First-principles data

- Ga at the Cu(111)/Ta2N(0001) coincidence interface (trigonal Ta2N, Ta-terminated), one solute per 0.72 nm² of interface, lattice-matched at 13:9 surface cells with a 13.9° twist, mismatch strain of -1.2% and -1.2% taken up by Ta2N: r2SCAN (remark: this method missed its lab check; an idealized interface, with no sites tried inside the Ta2N; the conductor would break within itself first) change in ideal work of separation per segregant atom, Rice-Wang thermodynamic model, segregant on the Ta2N fracture surface (negative if embrittling) -0.02 eV, change in ideal work of separation per unit area on solute segregation, solute remaining on the Ta2N surface 0.00 J/m2
- magnesium monoxide (MgO) [#225], Sc_Mg-Sc_Mg pair, charge 0, spin 1, about D2h symmetry, nucleus: Sc with 6 O at 2.17 to 2.25 Å, part of the defect and with the most spin, mean of 2 alike: PBEsol on HSE06 geometries integrated spin magnetization in the atom's Voronoi volume 0.717 electrons
- As dangling bond (backed by two Ga) with added NH2 near the interface of Al2O3 on As-terminated GaAs(001), interface 1 (Al2O3 on the upper As-terminated GaAs(001) face), 0.7 Å into the GaAs: HSE06 (remark: one site in one model; shallow levels aren't counted; a lower structure may be missing; the passivant also bonds to other atoms; a nearby site is lower; a lower state of another sort isn't counted) stable charge state q for E_F anywhere in the GaAs band gap 0.00 e
- monoclinic ZrO2 [P21/c], Ni on Zr's site, charge -2, spin 1, about C1 symmetry, nucleus: O with 3 Zr at 2.11 to 2.22 Å and 1 Ni at 2.31 Å, 2.31 Å from the atom with the most spin: HSE06 site-projected net spin of p character (PAW sphere) 0.017 electrons